{"formula": "inverse spinel zinc orthostannate", "sg": "P4122", "case": "substitutional F impurity at the O site (F_O), at the 8d position surrounded by 3 Zn and 1 Sn atoms at 2.04 Å on average, taking μ from the elemental phases", "xc": "r2SCAN with HSE06 band edges", "remark": "not checked against measurements", "midgap formation energy [eV]": -1.81, "lowest-formation-energy charge state at midgap [e]": 1}
{"formula": "Mo(C6H6)2 adsorbed on bare RuO2(110)", "case": "coverage 0.85 per nm², intact", "xc": "r2SCAN+rVV10", "remark": "partly dissociated, with a bond stretched by over 18%; the slab's magnetism is unchecked; the slab's magnetism is probably much exaggerated; at best metastable, as a reacted form is lower in r2SCAN+rVV10", "shortest bond length between an Mo atom of the adsorbate and an Ru atom of the surface [Å]": 2.41, "largest adsorption-induced change in Mo-C bond length [Å]": 1.624, "largest C-C bond length change upon adsorption [Å]": -0.041}